Simulation summary

monoclinic HfO2 [P21/c], W on Hf's site, net spin 2 μB at charge 0 and 3 μB at charge -1
functional: HSE
remark: the host also self-traps holes; such energies were too low in their lab check
vertical emission energy for radiative capture of a hole by the defect in charge state -1: 3.52 eV